Computed values

Compound, System, Theory, Remark, C 1s core-electron binding energy shift (ΔCEBE) relative to C bonded to N and 2 C in an isolated aniline molecule [eV], Initial-state part of the C 1s shift (relative to C bonded to N and 2 C in gaseous aniline) [eV], Final-state (screening) part of the C 1s shift (relative to C bonded to N and 2 C in gaseous aniline) [eV]
amorphous SiO2 with 4.1 OH per nm², "C atom (in a molecule with no bond to the surface; bonded to 2 C and N) of intact adsorbed aniline, coverage 0.69 per nm²", r²SCAN ΔSCF on r²SCAN+rVV10 geometries, "not checked against measurements; one small patch, and a learned potential made the glass; the surface is metastable, as it has a lower form", -0.11, 0.71, -0.82